Computed values

formula	system	theory	remark	result
clean Ru(0001)	reaction HfCp(NMe2)3 → C11H22HfN3* + H* (by C-H scission; HfCp(NMe2)3 = (cyclopentadienyl)tris(dimethylamido)hafnium) at a full inhibitor layer of bis(dimethylamino)dimethylsilane (bound by SiMe2(NMe2)2 → SiC6H17N2* + ½ H2; 1.9 per nm²), less one molecule per cell,, 1.57 nm² of surface per supercell	r2SCAN+rVV10	-	C–H distance between the reacting atoms in the transition state 1.43 angstrom; H–Ru distance between the reacting atoms in the transition state 1.68 angstrom; C–Ru distance between the reacting atoms in the transition state 2.52 angstrom
bare W(110)	reaction MoCp2H2 → C10H11Mo* + H* (by C-H scission; MoCp2H2 = bis(cyclopentadienyl)dihydridomolybdenum) at a full inhibitor layer of (dimethylamino)trimethylsilane (bound by SiMe3(NMe2) → SiC5H14N* + ½ H2; 2.0 per nm²), 1.48 nm² cell	r2SCAN+rVV10	other bonds change too; the inhibitors move aside, over an unknown barrier	C–H distance between the reacting atoms in the transition state 1.35 angstrom; H–W distance between the reacting atoms in the transition state 3.64 angstrom; C–W distance between the reacting atoms in the transition state 2.23 angstrom